crystal  case  functional  remark  shortest bond from adsorbate Cu to surface Cu [angstrom]  shortest interfacial Cu–Al bond, adsorbate Cu to surface Al [angstrom]  d_Cu–I of the adsorbed species [angstrom]
CuI on CH$_{3}$CH(CH$_{2}$)CH$_{3}$-covered, Al-terminated θ-CuAl$_{2}$(001) (CH$_{3}$CH(CH$_{2}$)CH$_{3}$ coverage 3.4 nm⁻²)  1.46 nm² cell  rev-vdW-DF2  the surface itself rearranges  2.35  2.54  2.44